DFT results

Calculations on Ba2Sn3PbTe6 (Cm) with BLYP (remark: doubtful: it includes the strain energy of another functional's geometry) yield an enthalpy of mixing ΔH_mix from the P-3m1 end members BaPb2Te3 and BaSn2Te3 of 0.668 meV per atom.